{"formula": "TaGe2", "sg": "I4/mmm, no. 139", "xc": "r²SCAN", "mean Bader charge (Ta) [e]": 1.01, "mean Bader charge (Ge) [e]": -0.50}
{"formula": "LaCu2InGe", "sg": "P4/nmm, no. 129", "xc": "r²SCAN", "mean Bader charge (La) [e]": 1.54, "mean Bader charge (Cu) [e]": -0.38, "mean Bader charge (In) [e]": -0.10, "mean Bader charge (Ge) [e]": -0.68}